First-principles data

monoclinic zirconium dioxide, Hf_Zr, net charge 0 e / r2SCAN meta-GGA / Bader charge of Zr (mean over 3 atoms 3.5 Å from the defect's centre) 2.66 e / Bader charge of Zr (one atom 3.6 Å from the defect's centre) 2.66 e / Bader charge of O (one atom 3.6 Å from the defect's centre) -1.30 e / Bader charge of Zr (one atom 3.9 Å from the defect's centre) 2.66 e / Bader charge of O (one atom 4.0 Å from the defect's centre) -1.36 e / Bader charge of O (one atom 4.5 Å from the defect's centre) -1.36 e
α-cristobalite SiO2(101) with 4.9 single silanols per nm², Zr atom (in C7H11NZr; bonded to N and 5 C, and to 2 O of the surface) of the adsorbed product of the step O-Zr(C5H5)(NMe2)2* + H → O-Zr(C5H5)(NMe2)* + HNMe2 (earlier: ZrCp(NMe2)3 binds at O-H and loses NMe2 as HNMe2), coverage 0.61 per nm² / r2SCAN on r2SCAN+rVV10 geometries (remark: the product may have lower forms) / Bader charge of Zr (ground state) 2.03 e / Bader charge of Zr (with the core hole, counting its charge) 2.05 e / local spin moment of Zr (ground state) 0.59 μB / local spin moment of Zr (with the core hole) 0.81 μB / adsorbate's gain of Bader electrons with the core hole (which overstates the charge transfer) 0.27
ordered Hf0.5Zr0.5O2 (space group Pc), F_O-N_O, polar orthorhombic phase, Hf and Zr in alternate (001) planes, charge +2, on the O site with 2 Hf at 2.04 to 2.13 Å and 1 Zr at 2.17 Å and the O site with 2 Zr at 2.04 to 2.16 Å and 1 Hf at 2.13 Å, atom: Zr with 5 O at 2.04 to 2.12 Å, 1 N at 2.17 Å and 1 F at 2.38 Å, 2.2 Å from the defect / r2SCAN meta-GGA / Bader charge of Zr (ground state) 2.60 e / change in the Bader charge of Zr (from the perfect crystal) -0.07 e
orthorhombic-phase Hf0.5Zr0.5O2 with TiN(111) top and bottom electrodes, Zr atom (bonded to 8 O at 2.01 to 2.53 Å; 5.2 Å into the orthorhombic Hf0.5Zr0.5O2 from the electrode's outer plane that the polarization points away from) in a stack / r2SCAN meta-GGA (remark: one small model of the interface; the stack's own moments are left out) / Bader charge of Zr (ground state) 2.69 e
O(2×2)/Ru(0001) surface with hcp-site O at 1/4 ML coverage, Zr atom (bonded to 3 N and 5 C, and to O of the surface) of intact adsorbed ZrCp(NMe2)3, areal coverage of 0.99 per square nanometer / r2SCAN on r2SCAN+rVV10 geometries / Bader charge of Zr (ground state) 2.32 e / Bader charge of Zr (with the core hole, counting its charge) 2.13 e / adsorbate's gain of Bader electrons with the core hole (which overstates the charge transfer) 0.80
SiC (space group F-43m), Zr on Si's site at the coherent twin boundary on (111), a rotation twin, charge 0 / r2SCAN meta-GGA / Bader charge of Zr (on the site nearest the fault plane) 2.03 e / distance from Zr to its nearest atom (on the site nearest the fault plane) 2.103 Å / Bader charge of Zr (far from the fault) 2.02 e / distance from Zr to its nearest atom (far from the fault) 2.107 Å / relaxation volume (far from the fault) 10.9 Å³